PET-OMAD-S (machine-learned potential) run on LaRu (Pm-3m) finished: mean atomic volume = 21.1 A^3/atom
AM05 run on SrAuAs (P6̄m2), lattice parameters set to SrAuP values finished: calculated bandgap = 0.00 eV
r2SCAN run on Ba2CdWO6 (I4/m) finished: bulk modulus K = 133 GPa
SevenNet-0 (machine-learned potential) run on Mn₃Co (P6₃/mmc) finished: lowest zone-center optical phonon frequency (negative if imaginary) = 72.51 cm⁻¹